DFT results

F6FeLi2Rb (space group R-3, No. 148)
functional: r²SCAN+U
magnetization M: 0.0 Bohr magnetons per atom

K2SnGeSb2 (space group R3m)
functional: r²SCAN+rVV10
magnetization M: 0.0 Bohr magnetons per atom